Calculated properties

Ag₂CaNi₂Si₄Sr in C222 by MACE-MPA-0 (machine-learned potential) -> formation energy from the elements -0.35 eV per atom
SeTeW in C2/m by r2SCAN+D3(BJ) -> d_min(Te–first shell) 2.822 angstrom, longest Te bond length in the first coordination shell 2.832 angstrom